DFT results

According to TASK on r²SCAN geometries, In-substituted 4H-SiC (P63mc, 2.08% of C atoms replaced, dopant density 1.0×10²¹ cm⁻³) (periodic array of neutral dopants, site beside 4 Si (hexagonal), at the undoped r2SCAN lattice, site symmetry 3m, no spin-orbit coupling) (remark: not checked against measurements; another form is close in energy, and other methods may prefer it) has a change in VBM energy due to doping, with the host atom cores as reference of -0.180 eV, a spectral weight retained by the valence band edge of 78 %, a VBM weight on In of 1.4 %, an exchange splitting of the valence band maximum (minority minus majority spin) of 0.021 eV, a conduction-band shift ΔE$_{c}$ relative to the undoped crystal, aligned at the host cores of 0.009 eV and a Bloch character retained by the conduction band edge of 92 %. According to LAK on r²SCAN geometries, 3C-SiC (F-43m) at a substitutional Ga doping level of 7.6×10²⁰/cm³ (1.56% of Si sites) (periodic array of neutral dopants, at the undoped r2SCAN lattice, no spin-orbit coupling) (remark: not checked against measurements) has a change in VBM energy due to doping, with the host atom cores as reference of 0.116 eV, a spectral weight retained by the valence band edge of 79 %, a VBM weight on Ga of 4.8 %, a conduction-band shift ΔE$_{c}$ relative to the undoped crystal, aligned at the host cores of 0.052 eV, a Bloch character retained by the conduction band edge of 99 % and a CBM weight on Ga of 0.9 %. At the HSE06 on r²SCAN geometries level, β-Ga2O3 (C2/m) with W on 8.33% of the Ga sites (3.2×10²¹ cm⁻³) (periodic array of neutral dopants, site beside 6 O, at the undoped r2SCAN lattice, site symmetry m, no spin-orbit coupling) (remark: not checked against measurements) shows a change in VBM energy due to doping, with the host atom cores as reference of -0.082 eV, a spectral weight retained by the valence band edge of 96 %, a VBM weight on W of 0.2 %, an exchange splitting of the valence band maximum (minority minus majority spin) of 0.059 eV, a conduction-band shift ΔE$_{c}$ relative to the undoped crystal, aligned at the host cores of 0.222 eV and a Bloch character retained by the conduction band edge of 89 %. At the HSE06 on r²SCAN+rVV10 geometries level, 2H-MoS2 (P63/mmc) with As on 6.25% of the S sites (2.3×10²¹ cm⁻³) (bulk layered crystal, periodic array of neutral dopants, at the undoped r2SCAN+rVV10 lattice, no spin-orbit coupling) (remark: not checked against measurements) shows a change in VBM energy due to doping, with the host atom cores as reference of 0.328 eV, a spectral weight retained by the valence band edge of 89 %, a VBM weight on As of 7.8 %, a conduction-band shift ΔE$_{c}$ relative to the undoped crystal, aligned at the host cores of 0.050 eV, a Bloch character retained by the conduction band edge of 95 % and a CBM weight on As of 0.8 %. At the LAK on r²SCAN geometries level, InP (F-43m) with Si replacing 3.12% of the P atoms (6.1×10²⁰ cm⁻³) (periodic array of neutral dopants, at the undoped r2SCAN+rVV10 lattice, no spin-orbit coupling) (remark: not checked against measurements) shows a change in VBM energy due to doping, with the host atom cores as reference of 0.153 eV, a spectral weight retained by the valence band edge of 87 %, a VBM weight on Si of 6.7 %, a conduction-band shift ΔE$_{c}$ relative to the undoped crystal, aligned at the host cores of 0.081 eV, a Bloch character retained by the conduction band edge of 97 % and a CBM weight on Si of 0.8 %. At the LAK on r²SCAN geometries level, In$_{2}$O$_{3}$ (Ia-3) doped on In sites at an atomic ratio Ti/(Ti + In) = 6.25% (1.9×10²¹ cm⁻³) (periodic array of neutral dopants, site beside 6 O, at the undoped r2SCAN lattice, site symmetry 2, no spin-orbit coupling) (remark: not checked against measurements; another form is close in energy, and other methods may prefer it) shows a change in VBM energy due to doping, with the host atom cores as reference of -0.059 eV, a spectral weight retained by the valence band edge of 86 %, a VBM weight on Ti of 0.1 %, a conduction-band shift ΔE$_{c}$ relative to the undoped crystal, aligned at the host cores of 0.111 eV, a Bloch character retained by the conduction band edge of 96 % and a CBM weight on Ti of 1.1 %. At the TASK on r²SCAN geometries level, yttrium-doped R3m InGaZnO$_{4}$ with a dopant concentration of 3.1×10²¹ cm⁻³ (25% of the indium sites) (crystal with Ga and Zn in separate layers, periodic array of neutral dopants, at the undoped r2SCAN lattice, no spin-orbit coupling) (remark: not checked against measurements) shows a change in VBM energy due to doping, with the host atom cores as reference of -0.029 eV, a spectral weight retained by the valence band edge of 99 %, a VBM weight on Y of 0.2 %, a conduction-band shift ΔE$_{c}$ relative to the undoped crystal, aligned at the host cores of 0.297 eV, a Bloch character retained by the conduction band edge of 91 % and a CBM weight on Y of 1.6 %. According to TASK on r²SCAN geometries, 3C-SiC (F-43m) at a substitutional N doping level of 7.6×10²⁰/cm³ (1.56% of C sites) (periodic array of neutral dopants, at the undoped r2SCAN lattice, no spin-orbit coupling) (remark: not checked against measurements) has a change in VBM energy due to doping, with the host atom cores as reference of -0.031 eV, a spectral weight retained by the valence band edge of 97 %, a VBM weight on N of 0.3 %, a conduction-band shift ΔE$_{c}$ relative to the undoped crystal, aligned at the host cores of -0.057 eV, a Bloch character retained by the conduction band edge of 99 % and a CBM weight on N of 0.8 %.